- low-density a-InGaZnO4 model with ρ = 4.75 g·cm⁻³, Ga atom (neighbours O at 1.82, 1.83 and 1.85 Å; H at 1.62 Å; nearest metal Zn at 3.16 Å; 1.62 Å from the defect) at an O vacancy holding one H (charge -1; as H on metal; the missing O was bonded to 2 In and 1 Ga; nearest metals Ga at 1.7 Å, In at 1.9 Å, Ga at 3.3 Å, Zn at 3.6 Å and In at 3.7 Å): r²SCAN ΔSCF (remark: not checked against measurements; a learned potential made the glass; it may ionize in a larger cell; metals trap two of the electrons, and in HSE06 such forms are almost never as stable as charge +1; without the cell's charged background, about 0.2 eV higher per unit of positive charge) core-level Ga 2p binding-energy shift (relative to its element's mean in the defect-free film) -0.32 eV
- beta-Ga2O3 in C2/m, In on Ga's site, charge 0, on the Ga site with 6 O at 1.94 to 2.07 Å, atom: Ga with 6 O at 1.95 to 2.07 Å, 4.6 Å from the defect: HSE06 ΔSCF on r²SCAN geometries (remark: such values missed their lab check, which had only other elements) core-level Ga 2p binding-energy shift (relative to the same site in the perfect crystal) 0.06 eV, core-level Ga 2p binding-energy shift (relative to the mean over Ga's sites in the perfect crystal) 0.01 eV
- cubic GaAs, Mo_{i} defect, charge 0, atom: Ga with 4 As at 2.41 to 2.50 Å and 1 Mo at 2.56 Å, 2.6 Å from the defect: PBEsol ΔSCF on r²SCAN geometries (remark: such values missed their lab check, which had only other elements; one k-point can split like atoms by about 0.3 eV) core-level Ga 2p binding-energy shift (relative to the perfect crystal) -0.17 eV
- a-In–Ga–Zn–O with cation ratio In:Ga:Zn = 2:1:1, Ga atom (with a share of the trapped electrons; neighbours O at 1.88, 1.92 and 1.99 Å; nearest metal Zn at 2.55 Å; 1.58 Å from the defect) at an O vacancy holding one H (charge -1; as H on metal; the missing O was bonded to 1 Ga and 2 Zn; nearest metals Zn at 1.6 Å, Ga at 1.6 Å, Zn at 2.2 Å, Zn at 2.6 Å and In at 3.3 Å): HSE06 ΔSCF on r²SCAN geometries (remark: not checked against measurements; a learned potential made the glass; the structure isn't a minimum in HSE06; it may ionize in a larger cell; metals trap two of the electrons, and in HSE06 such forms are almost never as stable as charge +1; without the cell's charged background, about 0.2 eV higher per unit of positive charge) core-level Ga 2p binding-energy shift (relative to its element's mean in the defect-free film) -0.79 eV
- amorphous In-Ga mixed oxide with a molar In-to-Ga ratio of 3:1, Ga atom (neighbours O at 1.81, 1.82, 1.85 and 1.91 Å; nearest metal In at 3.05 Å; 3.91 Å from the defect) at interstitial H (charge +1; as a hydroxyl; nearest metals In at 2.8 Å, Ga at 2.9 Å, In at 2.9 Å, In at 3.1 Å and In at 3.1 Å): r²SCAN ΔSCF (remark: not checked against measurements; a learned potential made the glass; includes a lasting rearrangement of the glass; without the cell's charged background, about 0.2 eV higher per unit of positive charge) core-level Ga 2p binding-energy shift (relative to its element's mean in the defect-free film) 0.18 eV